Simulation summary

SnZr2S6, sheet / DFT (r2SCAN) / electron affinity: 6.0 eV
ordered Zn<sub>0.5</sub>Cd<sub>0.5</sub>Cl<sub>2</sub>, two-dimensional crystal / DFT (PBE) / electron affinity: 3.6 eV
InGaSe2, sheet / DFT (PBE) (remark: doubtful) / electron affinity: 4.6 eV
In4TeS3, sheet, +3% biaxial strain in its plane / PW91 (remark: doubtful) / electron affinity: 4.1 eV
TlGaSSe, two-dimensional crystal / PBE+SOC (remark: doubtful) / electron affinity: 5.2 eV
ordered W<sub>0.5</sub>Mo<sub>0.5</sub>Se<sub>1.5</sub>Te<sub>0.5</sub>, two-dimensional crystal, uniaxial strain of +0.75% in the sheet plane, transverse to the shortest primitive vector / DFT (r2SCAN) (remark: doubtful) / electron affinity: 4.1 eV
CaBr<sub>2</sub>, two-dimensional crystal / DFT (PBE) / electron affinity: 2.6 eV
CuF<sub>2</sub>, two-dimensional crystal / HSEsol / electron affinity: 5.3 eV
CaCdCl4, sheet, on the lattice of CaZnCl4 / HSEsol / electron affinity: 3.3 eV
PtS<sub>2</sub>, two-dimensional crystal / DFT (PBEsol) / electron affinity: 4.5 eV
ordered Hf<sub>0.5</sub>Zr<sub>0.5</sub>O<sub>2</sub>, two-dimensional crystal / WC / electron affinity: 3.8 eV
GeTe, two-dimensional crystal / rev-vdW-DF2 / electron affinity: 3.4 eV
GeSb<sub>2</sub>SeTe<sub>3</sub>, two-dimensional crystal, both in-plane lattice constants changed by +1.2% / DFT (PBEsol) (remark: doubtful) / electron affinity: 5.0 eV
GeS2, sheet, -1.5% uniaxial strain in its plane, at right angles to a shortest lattice vector / WC / electron affinity: 4.1 eV
ScCl<sub>3</sub>, two-dimensional crystal / HSE03 / electron affinity: 3.8 eV
SnS<sub>2</sub>, two-dimensional crystal / rev-vdW-DF2 / electron affinity: 5.6 eV
SnSb<sub>2</sub>S<sub>2</sub>Te<sub>2</sub>, two-dimensional crystal, both in-plane lattice constants changed by +1% / revPBE (remark: doubtful) / electron affinity: 4.8 eV
Bi<sub>6</sub>SSe<sub>2</sub>Te<sub>6</sub>, two-dimensional crystal / DFT (PBEsol) (remark: doubtful) / electron affinity: 4.4 eV
ordered MoS<sub>0.5</sub>Se<sub>1.5</sub>, two-dimensional crystal, +3% uniaxial strain along the shortest lattice vector / vdW-DF-cx (remark: doubtful) / electron affinity: 4.0 eV
NiIBr, two-dimensional crystal, both in-plane lattice constants changed by +2% / DFT (PBE) (remark: doubtful) / electron affinity: 4.6 eV
TiSnF<sub>8</sub>, two-dimensional crystal / optB86b-vdW / electron affinity: 6.9 eV
ordered In<sub>0.5</sub>Ga<sub>0.5</sub>S<sub>0.5</sub>Se<sub>0.5</sub>, two-dimensional crystal, uniaxial strain of +4.8% in the sheet plane, transverse to the shortest primitive vector / DFT (PBE) (remark: doubtful) / electron affinity: 4.9 eV
HfZrSe4, sheet, +3% biaxial strain in its plane / DFT (PBEsol) / electron affinity: 5.1 eV
BiGe<sub>2</sub>SbS<sub>5</sub>, two-dimensional crystal, fixed InGe<sub>2</sub>SbS<sub>5</sub> cell / DFT (PBE) (remark: doubtful) / electron affinity: 4.8 eV